reaction HF* → F* + H* on Si-terminated tetragonal MoSi2(112) precovered with 14.5 F per nm², slab area 1.24 × 10⁻¹⁴ cm² per cell; rev-vdW-DF2 (remark: this method missed its lab check on clean surfaces' barriers; the layer has a lower arrangement that the search missed; the surface itself rearranges; the layer rearranges into a higher form than its reference, and a lower one may exist; may include a further rebuilding of the surface); energy of the transition state relative to the gas-phase reactant: 0.64 eV; energy of the transition state less that on the clean surface, both relative to the gas: 0.56 eV
the reaction Ir(C2H4)2(acac)* → Ir(C2H4)(acac)* + C2H4* on Ir(111), acac: acetylacetonate; RPBE//rev-vdW-DF2 (remark: it probably has a faster way to split; DFT didn't follow the whole path); energy of the transition state relative to the gas-phase reactant: 0.87 eV
the reaction MoCl5* → MoCl4* + Cl* on Mo(110) precovered with 7.1 CH3 per nm², 1.12 nm² cell; RPBE//rev-vdW-DF2 (remark: the layer rearranges into a higher form than its reference, and a lower one may exist); energy of the transition state relative to the gas-phase reactant: 1.53 eV
elementary step HCOOH* → HCO* + OH* over Rh(111) in the presence of 6.0 preadsorbed CO species per nm², slab area 1.01 × 10⁻¹⁴ cm² per cell; r2SCAN+rVV10//rev-vdW-DF2 (remark: the same calculation in rev-vdW-DF2 missed its lab check on clean surfaces' barriers; the barrier may be too high, as the path starts above the reactants' lowest state; any barrier to entering the layer is left out; the slab's lower magnetic state isn't used); energy of the transition state relative to the gas-phase reactant: -0.51 eV